Simulation summary

With r2SCAN, we obtain for ordered Fe<sub>3</sub>Al<sub>0.5</sub>Ga<sub>0.5</sub> (No. 38) (remark: doubtful: it includes the strain energy of another functional's geometry) a mixing energy relative to Fe<sub>3</sub>Ga and Fe<sub>3</sub>Al in the P63/mmc structure of 2.803 meV per atom. With HSE06, we obtain for a Mg substitutional on Pd (next to 7 Pd and 5 Ti) in Ti<sub>2</sub>Pd<sub>3</sub> (No. 12) (1-in-18 replacement) a substitution energy of 1.24 eV. With BEEF-vdW, we obtain for the (010) surface of manganese gallate (MnGa<sub>2</sub>O<sub>4</sub>) (No. 12) (7.5 Å slab) (remark: not the ground state) an ionization energy of 4.81 eV. With PBEsol, we obtain for Hf<sub>6</sub>CN<sub>2</sub>(11-20) surface (No. 162) (11.1 Å slab) an E<sub>surf</sub> of 2.69 J/m^2. Calculations on Ca<sub>2</sub>CdO<sub>3</sub>(001) surface (No. 71) (20.0 Å slab) with LDA yield an electron affinity χ of 2.32 eV. Calculations on a P substitutional on Ge in Zr<sub>3</sub>GeO<sub>8</sub> (No. 121) (1-in-4 replacement) with rev-vdW-DF2 (remark: doubtful: it includes the strain energy of another functional's geometry) yield a substitution energy of 0.54 eV. Calculations on a neutral Pt-on-Zn antisite in Hf3PtCu2Zn3 (P31m) (27-atom cell) with r2SCAN yield a near-Fermi-level density of states (DOS, window half-width ≈ 0.4 eV) of 0.639 states/eV per atom. With r2SCAN+SOC, we obtain for a neutral Pt vacancy in Mg<sub>3</sub>Pt<sub>2</sub>Au (No. 123) (54-site supercell) a near-Fermi-level density of states (DOS, window half-width ≈ 0.4 eV) of 0.258 states/eV per atom.